DFT results

Calculations on the symmetric Σ59 [11-2] (7-13) tilt grain boundary of fcc-Cu with RPBE (remark: not checked against measurements) yield a work of separation (W_sep) of 1.93 J/m².

With DFT-PBEsol, we obtain for the bcc W(110)/S (7 atoms/nm²)/bcc W(110) interface (listed in order from bottom to top, close-packed rows aligned in plane) (remark: the same calculation in r2SCAN missed its lab check; an idealized interface; the parted faces rebuild) a work of separation for the easiest cleavage plane of 3.75 J/m².

With DFT-r2SCAN, we obtain for the Σ9 (111)/(-1-15)[1-10] asymmetric tilt grain boundary in bcc Mo (remark: not checked against measurements) a work of separation (W_sep) of 4.34 J/m².